With HSE06, we obtain for the thallium silver manganese chloride Tl$_3$AgMn$_2$Cl$_8$ (space group P$\bar{3}$m1) a calculated direct gap E$_g$^dir of 4.21 eV and a calculated energy gap including spin-orbit interaction of 3.77 eV.

Calculations on the thallium neptunium chloride TlNpCl$_5$ (space group C2/c) with r2SCAN+rVV10 yield an electron band mass of 27.00 m0.

With r²SCAN, we obtain for the silver chromium titanium sulfide Ag$_2$Cr$_2$TiS$_6$ (space group P$\bar{3}$1m) an electron band mass of 1.50 m0.

Calculations on Hf3CuAl3Ge2 (space group P-62m) with r²SCAN yield a Hf 5d projected DOS at the Fermi level (states/eV per Hf atom) of 0.28, a Cu 3d projected DOS at the Fermi level (states/eV per Cu atom) of 0.024, an Al 3p projected DOS at the Fermi level (states/eV per Al atom) of 0.041, a Ge 4s projected DOS at the Fermi level (states/eV per Ge atom) of 0.003 and a Ge 4p projected DOS at the Fermi level (states/eV per Ge atom) of 0.020.

Calculations on the strontium silver vanadium telluride SrAgVTe$_3$ (space group P2$_1$/m) with r2SCAN+rVV10 yield an Ag 4d projected DOS at the Fermi level (states/eV per Ag atom) of 0.086, a Sr 4d projected DOS at the Fermi level (states/eV per Sr atom) of 0.11, a V 3d projected DOS at the Fermi level (states/eV per V atom) of 1.86, a Te 5s projected DOS at the Fermi level (states/eV per Te atom) of 0.006 and a Te 5p projected DOS at the Fermi level (states/eV per Te atom) of 0.38.

Calculations on Ce2PuN2Se2 (space group C2/m) with r²SCAN yield a minimum plutonium–nitrogen bond distance d$_{min}$ of 2.16 Å, a minimum cerium–nitrogen bond distance d$_{min}$ of 2.37 Å and a minimum plutonium–selenium bond distance d$_{min}$ of 2.91 Å.

With r2SCAN+rVV10, we obtain for C$_7$H$_6$S$_5$ (space group P$\bar{1}$) an average volume of carbon atoms by Bader partitioning of 9.8 Å^3, an average volume of hydrogen atoms by Bader partitioning of 6.7 Å^3 and an average volume of sulfur atoms by Bader partitioning of 25.5 Å^3.

Calculations on BaCdB2O5 (space group C2) with r²SCAN yield an electron density-of-states effective mass of 0.56 m0, a N$_c$ at 300 K of 1e+19 per cm³, an energy separation to the next conduction band of 2.66 eV, a hole effective mass of 3.4 m0, an effective hole mass for density of states calculations of 5.4 m0 and a valence-band effective DOS at 300 K of 3.2e+20 per cm³.